Simulation summary

When LuMgGaO4 (space group #160) is calculated with HSE, the calculated band gap is 4.6 eV.